Computed values

Q: What does DFT-r2SCAN give for an O atom (bonded to 2 In and 1 Ga; 2.94 Å from the defect) at an O vacancy holding one H (charge +1; as H on metal; the missing O was bonded to 3 In and 1 Zn; nearest metals Zn at 2.0 Å, In at 2.0 Å, In at 2.7 Å, In at 3.1 Å and Ga at 3.3 Å) in amorphous InGaZnO4 (cooled at 3 K/ps) (remark: such values missed their lab check; a learned potential made the glass)?
A: The ¹⁷O NMR quadrupolar coupling parameter C_Q is 5.48 MHz and the EFG asymmetry parameter η is 0.10.